With DD-r2SCAN, we obtain for the C_O defect in monoclinic ZrO2 (space group P21/c) (3-coordinate O site, mean O–Zr bond length 2.09 Å, spin-only moments 2 μB (charge +2) and 1 μB (charge +1), charge +1 in a higher-lying local minimum) (remark: one charge is never the lowest (negative U); the spin is unsure) a generalised configuration coordinate offset ΔQ between the +2 and +1 charge states of 2.03 amu^½ Å and a max. atomic displacement, +2/+1 of 0.12 Å.
With DD-r2SCAN, we obtain for the Mo_Al defect in sapphire (Al2O3) (net spin moment: 0 μB for charge -3, 1 μB for charge -4, metastable defect configuration for charge -3) (remark: a lower electronic state was found; an unsure charge correction) a generalised configuration coordinate offset ΔQ between the -3 and -4 charge states of 1.20 amu^½ Å and a max. atomic displacement, -3/-4 of 0.10 Å.
Calculations on S on O's site in HfZrO4 (space group Pc) (on the O site with 2 Hf + 2 Zr neighbours at a mean 2.19 Å, net spin 0 μB at charge +6 and 1 μB at charge +5) with HSE06 (remark: it has rearranged away from the named sites; one charge is never the lowest (negative U); an unsure charge correction; a lower structure may be missing) yield a generalised configuration coordinate offset ΔQ between the +6 and +5 charge states of 3.99 amu^½ Å and a max. atomic displacement, +6/+5 of 0.43 Å.
With HSE06, we obtain for the V_Sn defect in rutile SnO2 (space group P42/mnm) (net magnetization 1 μB (q = -3), 0 μB (q = -4)) (remark: an unsure charge correction) a generalised configuration coordinate offset ΔQ between the -3 and -4 charge states of 3.03 amu^½ Å and a max. atomic displacement, -3/-4 of 0.22 Å.
Calculations on the V_Ga–O_As center in GaAs (net magnetization 1 μB (q = -1), 0 μB (q = -2)) with DD-r2SCAN yield a generalised configuration coordinate offset ΔQ between the -1 and -2 charge states of 3.13 amu^½ Å and a max. atomic displacement, -1/-2 of 0.21 Å.
Calculations on Tc on Si's site in diamond cubic Si (space group Fd-3m) (net spin 2 μB at charge +1 and 1 μB at charge 0) with HSE06 yield a generalised configuration coordinate offset ΔQ between the +1 and 0 charge states of 0.71 amu^½ Å and a max. atomic displacement, +1/0 of 0.05 Å.
With HSE06, we obtain for interstitial H next to interstitial O in 4H-SiC (space group P63mc) (net spin 1 μB at charge 0 and 0 μB at charge -1, in a metastable form at charge 0) (remark: one charge is never the lowest (negative U)) a generalised configuration coordinate offset ΔQ between the 0 and -1 charge states of 0.78 amu^½ Å and a max. atomic displacement, 0/-1 of 0.25 Å.
With DD-r2SCAN, we obtain for Tc on Zn's site in wurtzite ZnO (space group P63mc) (net spin 3 μB at charge +2 and 4 μB at charge +1, in a metastable form at charge +2) a generalised configuration coordinate offset ΔQ between the +2 and +1 charge states of 2.46 amu^½ Å and a max. atomic displacement, +2/+1 of 0.22 Å.
Calculations on the H_i–Al_Si center in β-Si3N4 (space group P63/m) (net spin moment: 0 μB for charge 0, 1 μB for charge -1, metastable defect configuration for charge 0) with HSE06 (remark: one charge is never the lowest (negative U)) yield a generalised configuration coordinate offset ΔQ between the 0 and -1 charge states of 1.92 amu^½ Å and a max. atomic displacement, 0/-1 of 1.10 Å.
Calculations on the F_O–C_Si center in α-quartz SiO2 (net spin moment: 1 μB for charge 0, 0 μB for charge -1, metastable defect configuration for charge -1) with HSE06 (remark: it has rearranged away from the named sites) yield a generalised configuration coordinate offset ΔQ between the 0 and -1 charge states of 2.39 amu^½ Å and a max. atomic displacement, 0/-1 of 0.27 Å.
Calculations on Sr on Hf's site in HfO2 (space group Pca21) (net spin 0 μB at charge 0 and 1 μB at charge -1) with HSE06 (remark: one charge is never the lowest (negative U)) yield a generalised configuration coordinate offset ΔQ between the 0 and -1 charge states of 6.86 amu^½ Å and a max. atomic displacement, 0/-1 of 0.48 Å.
With HSE06, we obtain for O-site N near the a-Al2O3/a-In3GaZn2O8 interface (a-Al2O3 side, 5.3 Å from interface 1, site with 4 Al nearest neighbors) (remark: one site in one model; this method missed its lab check; includes rebonding) a mass-weighted structural difference between the equilibrium geometries in charge states +1 and 0 of 10.4 amu^½ Å.
With DD-r2SCAN, we obtain for the Cl_O defect in Cu2O (space group Pn-3m) (net spin moment: 1 μB for charge 0, 0 μB for charge -1, metastable defect configuration for charge -1) (remark: it has rearranged away from the named sites; one charge is never the lowest (negative U)) a generalised configuration coordinate offset ΔQ between the 0 and -1 charge states of 5.03 amu^½ Å and a max. atomic displacement, 0/-1 of 0.49 Å.
Calculations on Si-site In near the a-SiO2/a-InGaZnO4 interface (a-SiO2 side, 2.1 Å from interface 1, site with 4 O nearest neighbors) with HSE06 (remark: one site in one model; a metastable level; includes a wider rearrangement of the stack; involves a charge at which the stack's own anions bond to each other; not converged with the cell's size; its depth differs with its charge; this method missed its lab check; includes rebonding) yield a mass-weighted structural difference between the equilibrium geometries in charge states +1 and 0 of 36.4 amu^½ Å.
With DD-r2SCAN, we obtain for the Co_Ti defect in rutile TiO2 (net magnetization 2 μB (q = +1), 1 μB (q = 0)) (remark: one charge is never the lowest (negative U); the same atoms are lower as another defect; depends on the cell's size) a generalised configuration coordinate offset ΔQ between the +1 and 0 charge states of 4.22 amu^½ Å and a max. atomic displacement, +1/0 of 0.25 Å.
With HSE06+D3(BJ), we obtain for an S vacancy near the interface of a-HfO2 on ML WS2 (monolayer WS2 side of interface 1, 1.5 Å in, site with 3 W neighbours) (remark: one site in one model; this method missed its lab check) a mass-weighted structural difference between the equilibrium geometries in charge states 0 and -1 of 1.9 amu^½ Å.
Calculations on F on O's site in wurtzite BeO (space group P63mc) (net spin 1 μB at charge -2 and 0 μB at charge -3, in a metastable form at charge -2) with HSE06 (remark: it has rearranged away from the named sites; one charge is never the lowest (negative U)) yield a generalised configuration coordinate offset ΔQ between the -2 and -3 charge states of 4.73 amu^½ Å and a max. atomic displacement, -2/-3 of 0.85 Å.
Calculations on Cr on Al's site in wurtzite AlN (space group P63mc) (net spin 3 μB at charge 0 and 4 μB at charge -1) with HSE06 yield a generalised configuration coordinate offset ΔQ between the 0 and -1 charge states of 1.03 amu^½ Å and a max. atomic displacement, 0/-1 of 0.13 Å.
Calculations on the As_O defect in bixbyite In2O3 (space group Ia-3) (net magnetization 1 μB (q = +4), 0 μB (q = +3)) with HISS (remark: it has rearranged away from the named sites; one charge is never the lowest (negative U)) yield a generalised configuration coordinate offset ΔQ between the +4 and +3 charge states of 4.41 amu^½ Å and a max. atomic displacement, +4/+3 of 0.30 Å.
With DD-r2SCAN, we obtain for Hf on Ga's site next to a vacancy of Ga in β-Ga2O3 (space group C2/m) (on the Ga site with 4 O neighbours at a mean 1.84 Å and the Ga site with 4 O neighbours at a mean 1.84 Å, net spin 2 μB at charge 0 and 1 μB at charge -1) (remark: it has rearranged away from the named sites; one charge is never the lowest (negative U)) a generalised configuration coordinate offset ΔQ between the 0 and -1 charge states of 2.74 amu^½ Å and a max. atomic displacement, 0/-1 of 0.21 Å.
Calculations on N on S's site in zinc-blende ZnS (space group F-43m) (net spin 0 μB at charge +1 and 1 μB at charge 0) with HISS (remark: it has rearranged away from the named sites) yield a generalised configuration coordinate offset ΔQ between the +1 and 0 charge states of 10.28 amu^½ Å and a max. atomic displacement, +1/0 of 1.03 Å.
Calculations on the V_O defect in rhombohedral LaAlO3 (space group R-3c) (net magnetization 1 μB (q = +1), 0 μB (q = 0)) with DD-r2SCAN yield a generalised configuration coordinate offset ΔQ between the +1 and 0 charge states of 1.97 amu^½ Å and a max. atomic displacement, +1/0 of 0.09 Å.
With r2SCAN, we obtain for the Mn_B defect in BN (space group F-43m) (net spin moment: 3 μB for charge +1, 4 μB for charge 0, metastable defect configuration for charge +1) a generalised configuration coordinate offset ΔQ between the +1 and 0 charge states of 0.94 amu^½ Å and a max. atomic displacement, +1/0 of 0.10 Å.
With HISS, we obtain for the W_In–Hf_In center in InGaZnO4 (space group P2/m) (with cation order, pair on In (6×O, ⟨d⟩ = 2.19 Å) and In (6×O, ⟨d⟩ = 2.19 Å), m = 1 μB (q = +3), 2 μB (q = +2), metastable structure for q = +3) (remark: the pair isn't bound at some charges) a generalised configuration coordinate offset ΔQ between the +3 and +2 charge states of 2.18 amu^½ Å and a max. atomic displacement, +3/+2 of 0.11 Å.
With HSE06, we obtain for the V_C–Be_C center in C (space group Fd-3m) (net magnetization 0 μB (q = 0), 1 μB (q = -1)) a generalised configuration coordinate offset ΔQ between the 0 and -1 charge states of 1.09 amu^½ Å and a max. atomic displacement, 0/-1 of 0.34 Å.
Calculations on the Ga_i defect in GaP (net magnetization 1 μB (q = 0), 0 μB (q = -1)) with r2SCAN (remark: one charge is never the lowest (negative U)) yield a generalised configuration coordinate offset ΔQ between the 0 and -1 charge states of 3.42 amu^½ Å and a max. atomic displacement, 0/-1 of 0.33 Å.
With r2SCAN, we obtain for the H_i–Fe_Ga center in GaN (net spin moment: 5 μB for charge +1, 4 μB for charge 0, metastable defect configuration for charge +1) a generalised configuration coordinate offset ΔQ between the +1 and 0 charge states of 4.18 amu^½ Å and a max. atomic displacement, +1/0 of 1.00 Å.
With HSE06, we obtain for Zn on Hf's site near the interface of amorphous HfO2 on amorphous InGa3Zn2O8 (0.1 Å into the amorphous InGa3Zn2O8 from interface 1, at a site bonded to 6 O) (remark: one site in one model; includes a wider rearrangement of the stack; involves a charge at which the stack's own anions bond to each other; not converged with the cell's size; its depth differs with its charge; this method missed its lab check; includes rebonding) a mass-weighted structural difference between the equilibrium geometries in charge states +1 and -2 of 22.6 amu^½ Å.
Calculations on the Cr_Si defect in sinoite (Si2N2O) (net magnetization 2 μB (q = 0), 3 μB (q = -1)) with DD-r2SCAN yield a generalised configuration coordinate offset ΔQ between the 0 and -1 charge states of 2.03 amu^½ Å and a max. atomic displacement, 0/-1 of 0.32 Å.
With HSE06, we obtain for the Ti_La defect in hexagonal La2O3 (space group P-3m1) (net magnetization 1 μB (q = +2), 0 μB (q = +1)) a generalised configuration coordinate offset ΔQ between the +2 and +1 charge states of 3.56 amu^½ Å and a max. atomic displacement, +2/+1 of 0.22 Å.
With HSE06, we obtain for the O interstitial near the interfaces of a Hf0.5Zr0.5O2/SiO2/Si(001) gate stack (1.5 Å into the amorphous SiO2 from interface 2, the first interface of SiO2 with Hf0.5Zr0.5O2, bonded to 1 O + 1 Si at charge 0, bonded to 2 Si at charge -2) (remark: one site in one model; one charge is only metastable; not converged with the cell's size; this method missed its lab check; includes rebonding) a mass-weighted structural difference between the equilibrium geometries in charge states 0 and -2 of 17.0 amu^½ Å.
Calculations on interstitial O near the interface of amorphous Al2O3 on amorphous InGa3Zn2O8 (2.2 Å into the amorphous InGa3Zn2O8 from interface 1, bonded to 1 Al + 1 In + 1 Zn at charge +2, bonded to 2 Al + 1 Ga + 1 Zn at charge -2) with HSE06 (remark: one site in one model; includes a wider rearrangement of the stack; the defect moves or rebonds away from this site; not converged with the cell's size; this method missed its lab check; includes rebonding) yield a mass-weighted structural difference between the equilibrium geometries in charge states +2 and 0 of 26.3 amu^½ Å.